Calculated properties

diffusion of the pair of substitutional Cu and a vacancy on Ti sites along the Σ13 (510)[001] symmetric tilt grain boundary in rock-salt TiN was studied in PBEsol (remark: not checked against measurements), where its defect segregation energy with respect to bulk TiN (negative = bound) equals -1.29 eV.